Calculated properties

The band of the bend of OH bonded to Si (mixed with the Si-O stretch of OH bonded to Si; the higher in wavenumber of 2 such; one mode per cell) at the reacting site before the step O-HfCl3* + iPrOH → O-HfCl2(OiPr)* + HCl (earlier: HfCl4 binds at O-H and loses Cl as HCl) on (101)-oriented alpha-cristobalite SiO2 with 4.9 Q3 Si-OH surface sites per nm² (in-plane cell area of 1.6 nm²) was studied in r2SCAN+rVV10 (remark: such values missed their lab check in r2SCAN+rVV10), where its band position (harmonic approximation) equals 911 1/cm.
Within GGA-PBEsol, the band of the skeletal bend at C bonded to three C and Ru (the lower in wavenumber of 2 such; one mode per cell) at the reacting site after the step Ru(dmbd)(CO)3 → Ru(dmbd)(CO)2* + CO (dmbd = 2,3-dimethylbutadiene) on hydroxylated α-Al2O3(0001), with 15.3 bridging OH per nm² (1.4 nm² cell) (remark: such values missed their lab check in r2SCAN+rVV10; the product may have lower forms) is found to have a band position (harmonic approximation) of 440 1/cm.
Within r2SCAN+rVV10, the band of the antisymmetric Si-N stretch of NH bonded to two Si (one mode per cell) at the reacting site before the step Ru(chd)(CO)3 → Ru(chd)(CO)2* + CO (chd = 1,3-cyclohexadiene) on β-Si3N4(0001) with 6.0 NH2 and 6.0 NH per nm² (1.5 nm² cell) (remark: such values missed their lab check in r2SCAN+rVV10; less sure, as it couples to atoms that were held) is found to have a band position (harmonic approximation) of 949 1/cm.
The band of the Si-H stretch of SiH3 bonded to O (the highest in wavenumber of 3 such; one mode per cell) at the reacting site after the step O-H* + SiH3(NiPr2) → O-SiH3* + HNiPr2 on amorphous InGaZnO4 with a surface OH density of 6.9 nm⁻² (in-plane cell area of 1.2 nm²) was studied in rev-vdW-DF2 (remark: such values missed their lab check in r2SCAN+rVV10; one small patch, and a learned potential made the glass; the product may have lower forms), where its band position (harmonic approximation) equals 2162 1/cm.